According to OFR2, MgAuSb (P6$_{3}$mc) has a calculated band gap of 0.00 eV.
At the DFT (r2SCAN) level, Zr$_{3}$W$_{2}$ (I4/mmm) (-0.8% uniaxial strain parallel to [001]) shows an atomic volume of 19.7 Å^3/atom.